Crystal  System  Theory  Remark  Reaction energy of filling the O vacancy (negative if favourable) (from ½Cl2, charge 0 when empty and +1 when filled, Fermi level at the conduction band minimum) [eV]  Reaction energy of filling the O vacancy (negative if favourable) (from ½Cl2, charge +2 when empty and +1 when filled, Fermi level at the conduction band minimum) [eV]
Cl on O's site in amorphous InGaZnO4  at an O site originally bonded to Ga at 1.83 Å, Ga at 1.85 Å, Zn at 1.96 Å  HSE06 (relaxed in HSE06)  a learned potential made the glass; not checked against measurements; one site in one model  -1.89  -1.97